Simulation summary

Sr6Nb2O11 [P1], (10-2) surface by DFT-r2SCAN -> adsorption energy E_ads of NH₃ on a surface metal or metalloid cation -1.15 eV
Zr₃NiAs₂ [Pnma], iron interstitial (Feᵢ) by DFT-r2SCAN -> interstitial iron binding energy -1.59 eV, effective volume of one added iron atom 13.2 Å^3, change in total magnetic moment of the cell on adding one Fe atom 1.39 μB